Within r²SCAN, an O atom (bonded to 1 Ga and 2 Zn; 3.43 Å from the defect) at an O vacancy (charge 0; the missing O was bonded to 2 In and 1 Zn; nearest metals In at 1.8 Å, Zn at 2.1 Å, In at 2.5 Å, Ga at 3.1 Å and Ga at 3.6 Å) in reduced-density amorphous InGaZnO<sub>4</sub> (ρ = 5.24 g cm⁻³) (remark: such values missed their lab check; a learned potential made the glass) is found to have a ¹⁷O quadrupolar coupling constant C_Q of 4.65 MHz and an asymmetry parameter η of the electric field gradient tensor of 0.32.